{"formula": "gas-phase reaction Ru(C2H5)Cp(CO)2 + Si(CH3)(OSiH3)3 → Ru(C2H5)(CH3)(CO)2 + Si(OSiH3)3(cyclo[CHCHCHCHCH])", "case": "second reactant: a molecular model of a methyl; surface modeled: a low-k organosilicate", "xc": "r²SCAN-D4//ωB97X-D3(BJ) (ωB97X-V for some structures)", "remark": "not checked against measurements", "enthalpy of reaction at 298 K [kJ mol⁻¹]": 225.8}
{"formula": "the gas-phase protolysis MoO2(acac)2 + HCOOH → MoO2(HCOO)(acac) + Hacac", "case": "Hacac: acetylacetone (enol), acac: acetylacetonate", "xc": "PBE0-D3(BJ)//ωB97X-D3(BJ)", "remark": "the same calculation in ωB97M-V missed its lab check on transition metals' reaction enthalpies", "enthalpy of reaction at 298 K [kJ mol⁻¹]": 19.2}
{"formula": "gas-phase proton-transfer reaction Rh(NH2)2F4 + NH3 → Rh(NH2)3F3 + HF", "xc": "r²SCAN-D4//ωB97X-D3(BJ)", "remark": "the same calculation in ωB97M-V missed its lab check on transition metals' reaction enthalpies; spin-contaminated", "enthalpy of reaction at 298 K [kJ mol⁻¹]": -4.0}
{"formula": "the gas-phase ligand exchange MoH2(EtCp)2 + Zn(C2H5)2 → MoH(C2H5)(EtCp)2 + ZnH(C2H5)", "xc": "PW6B95-D3(BJ)//ωB97X-D3(BJ)", "remark": "not checked against measurements", "enthalpy of reaction at 298 K [kJ mol⁻¹]": 43.4}
{"formula": "the gas-phase insertion MoOCl3 + SiF2 → MoO(SiClF2)Cl2", "xc": "r²SCAN-D4//ωB97X-D3(BJ)", "remark": "the same calculation in ωB97M-V missed its lab check on transition metals' reaction enthalpies", "enthalpy of reaction at 298 K [kJ mol⁻¹]": -175.9}
{"formula": "the gas-phase protolysis SiF3CH3 + HF → SiF4 + CH4", "xc": "CCSD(T)//ωB97X-D3(BJ)", "enthalpy of reaction at 298 K [kJ mol⁻¹]": -131.7}
{"formula": "gas-phase reaction MoCp2 + B(OH)(OSiH3)2 → MoH(OB(OSiH3)2)Cp2", "case": "second reactant: a molecular model of boron's hydroxyl; surface modeled: silica", "xc": "ωB97M-V//ωB97X-D3(BJ)", "remark": "not checked against measurements", "enthalpy of reaction at 298 K [kJ mol⁻¹]": -100.1, "ΔG of reaction at 100 °C and 1 bar [kJ mol⁻¹]": -22.1, "ΔG of reaction at 200 °C and 1 bar [kJ mol⁻¹]": -1.0, "ΔG of reaction at 300 °C and 1 bar [kJ mol⁻¹]": 20.0, "ΔG of reaction at 400 °C and 1 bar [kJ mol⁻¹]": 40.9}
{"formula": "protolytic ligand substitution of Co(CH2CHCH2)(CO)3(g) with CH3CH(CH3)OH(g) that produces Co(CH3CH(CH3)O)(CO)3(g) and releases CH3CHCH2(g)", "xc": "PBE0-D3(BJ)//ωB97X-D3(BJ)", "remark": "the same calculation in ωB97M-V missed its lab check on transition metals' reaction enthalpies", "enthalpy of reaction at 298 K [kJ mol⁻¹]": 33.0}
{"formula": "gas-phase protonolysis CpNi(NO) + CH3OH → Ni(CH3O)(NO) + CpH", "xc": "PBE0-D3(BJ)//ωB97X-D3(BJ)", "remark": "the same calculation in ωB97M-V missed its lab check on transition metals' reaction enthalpies; spin-contaminated", "enthalpy of reaction at 298 K [kJ mol⁻¹]": 117.1}
{"formula": "the gas-phase protolysis RuCl4 + HN(CH3)2 → Ru(N(CH3)2)Cl3 + HCl", "xc": "ωB97M-V//ωB97X-D3(BJ)", "remark": "this method missed its lab check on transition metals' reaction enthalpies; a ground state's spin is unsure", "enthalpy of reaction at 298 K [kJ mol⁻¹]": -45.3, "ΔG of reaction at 100 °C and 1 bar [kJ mol⁻¹]": -40.8, "ΔG of reaction at 200 °C and 1 bar [kJ mol⁻¹]": -39.9, "ΔG of reaction at 300 °C and 1 bar [kJ mol⁻¹]": -39.2, "ΔG of reaction at 400 °C and 1 bar [kJ mol⁻¹]": -38.6}
{"formula": "gas-phase ligand-exchange reaction Pt(CH3)2(CO)2 + AlH3 → PtH(CH3)(CO)2 + AlH2(CH3)", "xc": "r²SCAN-D4//ωB97X-D3(BJ)", "remark": "not checked against measurements", "enthalpy of reaction at 298 K [kJ mol⁻¹]": -46.4}
{"formula": "gas-phase [Ni(tmeda)Cl2] + F ⟶ [Ni(CH3N(CH2)CH2CH2N(CH3)CH3)Cl2] + HF", "case": "tmeda: tetramethylethylenediamine", "xc": "r²SCAN-D4//ωB97X-D3(BJ)", "remark": "the same calculation in ωB97M-V missed its lab check on transition metals' reaction enthalpies; spin-contaminated", "enthalpy of reaction at 298 K [kJ mol⁻¹]": -247.6}
{"formula": "gas-phase oxidative addition Ru(PhEt) + SiHCl3 → RuH(SiCl3)(PhEt)", "case": "PhEt: ethylbenzene", "xc": "r²SCAN-D4//ωB97X-D3(BJ) (ωB97X-V for some structures)", "remark": "the same calculation in ωB97M-V missed its lab check on transition metals' reaction enthalpies; an atom bridges the metal and another atom in the product", "enthalpy of reaction at 298 K [kJ mol⁻¹]": -279.2}
{"formula": "the gas-phase abstraction Cu(P(CH3)3)Cp + O → Cu(P(CH2)(CH3)2)Cp + OH", "xc": "ωB97M-V//ωB97X-D3(BJ)", "remark": "this method missed its lab check on transition metals' reaction enthalpies", "enthalpy of reaction at 298 K [kJ mol⁻¹]": -8.1, "ΔG of reaction at 100 °C and 1 bar [kJ mol⁻¹]": -22.3, "ΔG of reaction at 200 °C and 1 bar [kJ mol⁻¹]": -26.3, "ΔG of reaction at 300 °C and 1 bar [kJ mol⁻¹]": -30.5, "ΔG of reaction at 400 °C and 1 bar [kJ mol⁻¹]": -34.7}
{"formula": "gas-phase ligand-exchange reaction SiCl3CH3 + Al(CH3)3 → SiCl2(CH3)2 + Al(CH3)2Cl", "xc": "CCSD(T)//ωB97X-D3(BJ)", "remark": "not checked against measurements", "enthalpy of reaction at 298 K [kJ mol⁻¹]": -90.4}
{"formula": "gas-phase ligand-exchange reaction Ti(CH3)Cl3 + BCl3 → TiCl4 + BCl2CH3", "xc": "PW6B95-D3(BJ)//ωB97X-D3(BJ)", "remark": "not checked against measurements", "enthalpy of reaction at 298 K [kJ mol⁻¹]": -95.7}
{"formula": "gas-phase conversion of AlF3 to Al(SiCl3)F2 via silylation by Si2Cl6 with release of SiCl3F", "xc": "PBE0-D3(BJ)//ωB97X-D3(BJ)", "remark": "not checked against measurements", "enthalpy of reaction at 298 K [kJ mol⁻¹]": 29.8}
{"formula": "homogeneous gas reaction WOF4 + SiCl3 → WOF3 + SiCl3F (abstraction route)", "xc": "ωB97M-V//ωB97X-D3(BJ)", "remark": "this method missed its lab check on transition metals' reaction enthalpies; strong spin-orbit coupling is left out", "enthalpy of reaction at 298 K [kJ mol⁻¹]": -118.4, "ΔG of reaction at 100 °C and 1 bar [kJ mol⁻¹]": -126.2, "ΔG of reaction at 200 °C and 1 bar [kJ mol⁻¹]": -128.0, "ΔG of reaction at 300 °C and 1 bar [kJ mol⁻¹]": -129.6, "ΔG of reaction at 400 °C and 1 bar [kJ mol⁻¹]": -131.2}
{"formula": "the gas-phase protolysis SiH(CH3)3 + CH3C(O)OH → SiH(CH3)2(OC(CH3)(O)) + CH4", "xc": "ωB97M-V//ωB97X-D3(BJ)", "enthalpy of reaction at 298 K [kJ mol⁻¹]": -103.0, "ΔG of reaction at 100 °C and 1 bar [kJ mol⁻¹]": -93.4, "ΔG of reaction at 200 °C and 1 bar [kJ mol⁻¹]": -90.2, "ΔG of reaction at 300 °C and 1 bar [kJ mol⁻¹]": -87.0, "ΔG of reaction at 400 °C and 1 bar [kJ mol⁻¹]": -83.6}
{"formula": "the gas-phase abstraction Sb(N(CH3)2)3 + CH3 → Sb(CH3NCH2)(N(CH3)2)2 + CH4", "xc": "r²SCAN-D4//ωB97X-D3(BJ)", "enthalpy of reaction at 298 K [kJ mol⁻¹]": -61.5}
{"formula": "the gas-phase ligand exchange B(CH3)3 + Si(CH3)3(N(CH3)2) → B(CH3)2(N(CH3)2) + Si(CH3)4", "xc": "ωB97M-V//ωB97X-D3(BJ)", "remark": "not checked against measurements", "enthalpy of reaction at 298 K [kJ mol⁻¹]": -72.2, "ΔG of reaction at 100 °C and 1 bar [kJ mol⁻¹]": -64.0, "ΔG of reaction at 200 °C and 1 bar [kJ mol⁻¹]": -62.8, "ΔG of reaction at 300 °C and 1 bar [kJ mol⁻¹]": -61.7, "ΔG of reaction at 400 °C and 1 bar [kJ mol⁻¹]": -60.8}
{"formula": "gas-phase abstraction Rh(C2H4)2(acac) + NH2 → Rh(CH3C(O)CHC(CH2)O)(C2H4)2 + NH3", "case": "acac: acetylacetonate", "xc": "r²SCAN-D4//ωB97X-D3(BJ)", "remark": "the same calculation in ωB97M-V missed its lab check on transition metals' reaction enthalpies", "enthalpy of reaction at 298 K [kJ mol⁻¹]": -58.7}
{"formula": "gas-phase proton-transfer reaction Ta(CH3)3Cl2 + PH3 → Ta(CH3)2(PH2)Cl2 + CH4", "xc": "ωB97M-V//ωB97X-D3(BJ)", "remark": "this method missed its lab check on transition metals' reaction enthalpies", "enthalpy of reaction at 298 K [kJ mol⁻¹]": -40.2, "ΔG of reaction at 100 °C and 1 bar [kJ mol⁻¹]": -40.9, "ΔG of reaction at 200 °C and 1 bar [kJ mol⁻¹]": -41.2, "ΔG of reaction at 300 °C and 1 bar [kJ mol⁻¹]": -41.4, "ΔG of reaction at 400 °C and 1 bar [kJ mol⁻¹]": -41.6}
{"formula": "the gas-phase protolysis SiCl(CH3)3 + HBr → SiBr(CH3)3 + HCl", "xc": "PW6B95-D3(BJ)//ωB97X-D3(BJ)", "enthalpy of reaction at 298 K [kJ mol⁻¹]": 3.6}